First-principles data

Compound; Space group; Case; Functional; Remark; Result
orthorhombic Cu2 S1 Se2 Sn1; Cmc2₁, No. 36; -; r2SCAN meta-GGA; -; "rms displacement of Cu along the a axis at 298 K 0.130 Å; √⟨u_b²⟩ of Cu at 298 K 0.133 Å; rms vibrational amplitude of copper in the c direction at 298 K 0.129 Å; rms displacement of Sn along the a axis at 298 K 0.101 Å; √⟨u_b²⟩ of Sn at 298 K 0.103 Å; rms vibrational amplitude of tin in the c direction at 298 K 0.099 Å"
monoclinic Au2 Ca2 Ga3; C2/m, No. 12; -; r2SCAN meta-GGA; -; "abs(C_Q) for Au 122 MHz; highest nuclear quadrupole resonance frequency of gold 63.7 MHz"
interface of AlSb₀.₆₈₇₅P₀.₃₁₂₅ with AlSb grown on InAs(001); -; -; HSE06 with spin–orbit coupling; the electron barrier from the first layer into the second and hole barrier from the first layer into the second missed their lab checks; CBO (AlSb − AlSb0.6875P0.3125) 0.306 eV
NiIrO4; P2/c; 193Ir Mössbauer spectrum; r2SCAN meta-GGA; -; "quadrupole splitting ΔE_Q of Ir 0.99 mm/s; V_zz at the Ir nucleus 5.79 ×10²¹ V/m²; iridium electric field gradient (EFG) asymmetry parameter 0.84"
YAg2ScO4; P-3m1; electrons; r2SCAN with spin–orbit coupling; -; thermopower at 900 K for a doping level of 1e+21 cm⁻³ -88 uV/K
KTeF6; R-3m; -; r2SCAN meta-GGA; -; formation energy -2.38 eV per atom
orthorhombic Cr2 Ge5 Ti4; Ibam, No. 72; neutral missing Cr atom (v(Cr)), under chromium-rich conditions; r2SCAN meta-GGA; -; defect formation energy 0.79 eV
brookite TiO₂; -; substitutional vanadium on the Ti site, at the defect's most favorable μ limit; r2SCAN with HSE06 band edges; -; defect formation energy with E_F halfway between the VBM and CBM -0.38 eV
tetragonal Fe₃B; I-4, No. 82; -; r2SCAN with spin–orbit coupling; -; "B orbital moment for magnetization along the c axis -0.003 μ_B; orbital magnetic moment of boron with spins along the a axis -0.002 μ_B"
monoclinic Au2 Ba8 S1; C2/m, No. 12; -; r2SCAN meta-GGA; -; "V_zz at the Au nucleus -6.17 ×10²¹ V/m²; gold electric field gradient (EFG) asymmetry parameter 0.22; abs(C_Q) for Au 81.6 MHz; highest nuclear quadrupole resonance frequency of gold 41.1 MHz; sulfur electric field gradient (EFG) asymmetry parameter 0.25"
Ba3Zr2O7; I4/mmm; Ba on Zr's site, in the growth that favours it most; r2SCAN with HSE06 band edges; further charges may be stable; defect formation energy with E_F halfway between the VBM and CBM 2.75 eV
C15 CePt₂; -; -; HSE06 hybrid DFT; -; Ce spin moment 1.00 μ_B
SrCa2Ag; P4/mmm; -; r2SCAN meta-GGA; -; "density of states at the Fermi level 0.49 per eV per atom; unrenormalized Sommerfeld coefficient γ_0 4.56 mJ/(mol K²)"
CeMgPd; P-62m; -; r2SCAN meta-GGA; -; "reflection dip wavelength λ_dip 400 nm; reflectivity at the dip wavelength 41 %"
tetragonal Fe1 Ir9 Rh2; P4/mmm, No. 123; -; r2SCAN with spin–orbit coupling; -; "magnetocrystalline anisotropy K 0.56 MJ/m³; MCA energy 0.59 meV per magnetic atom"
tetragonal Ga1 O6 Sr2 Ta1; I4/m, No. 87; at T = 300 K; r2SCAN meta-GGA; -; "four-phonon share of heat-carrying phonon scattering in per cent 14; coherences' conductivity κ_C as a percentage of total lattice thermal conductivity 18"
V3CoNi4; I4/mmm; -; r2SCAN with spin–orbit coupling; -; "magnetocrystalline anisotropy K -0.042 MJ/m³; MCA energy -0.012 meV per magnetic atom"
tetragonal Ge1 Pt3; I4/mcm, No. 140; -; r2SCAN meta-GGA; -; "energy of the lowest plasmon mode 23.33 eV; spectral width of the hyperbolic regime 0.00 eV"
tetragonal Pd6 Pt1 Zr1; P4/mmm, No. 123; -; r2SCAN meta-GGA; -; "V_zz at the Pt nucleus -3.95 ×10²¹ V/m²; platinum electric field gradient (EFG) asymmetry parameter 0.00"
Fd-3m Si(111) on Pbam Pb3O4(110); -; -; r2SCAN+rVV10 with HSE06 band edges; this method missed its lab check; CBO (Si − Pb₃O₄) -0.39 eV
tetragonal Al1 Pt1 Rh1; I4mm, No. 107; -; r2SCAN meta-GGA; -; "V_zz at the Pt nucleus 4.35 ×10²¹ V/m²; platinum electric field gradient (EFG) asymmetry parameter 0.00"
α-Bi₂O₂(SeO₃); -; O interstitial (Oᵢ); r2SCAN+rVV10 with HSE06 band edges; further charges may be stable; "trap level E_t − E_v (-2/0) 1.98 eV; trap depth E_c − E_t (-2/0) 2.08 eV"
tetragonal Au2 Ba5 Sb1; I4/mcm, No. 140; -; r2SCAN meta-GGA; -; "density of states at the Fermi level 0.45 per eV per atom; unrenormalized Sommerfeld coefficient γ_0 8.48 mJ/(mol K²)"
vertical SnSe₂/BiTeI heterostructure of monolayers; -; -; r2SCAN+rVV10 with HSE06 band edges; this method failed a lab check: barrier for holes; VBO (BiTeI − SnSe₂) 0.183 eV